First-principles data

Compound  Symmetry  Case  Theory  Remark  Largest spin moment on one atom [μB]  expt.
Ba1 Bi1 Ca1 Cu1 O5  P4mm  -  optB88-vdW  -  0.000  -
MgCe  Pm-3m  -  PBEsol+SOC  doubtful  0.378  ordered moment = 1.85 μB (CsCl type, for Ce, 4.2 K)
Cs2 Li1 O4 P1  Cmc21  neutral H interstitial, 32-atom cell  MS-B86bl  doubtful: the cell's symmetry or starting geometry may have kept it from a lower structure  0.049  -
La6MoO12  R-3  P substituting for O (next to 4 La), 1 in 24  DFT (r2SCAN)  doubtful: two programs disagree under PBEsol  0.579  -
Cl4 K1 O1 Os1  C2/m  -  HSE06+D3(BJ)  doubtful  0.473  -
MoBr3 (molybdenum tribromide)  Pmmn  -  DFT-LDA  -  0.000  -
ordered Sn0.75Ge0.25O2  Pmmm  N on the O site (site 4 of 4), 1 in 16  DFT (r2SCAN)  doubtful  0.621  -
GdSeO3Cl  Pnma  (010) surface, 7.0 Å film  HISS  -  6.917  -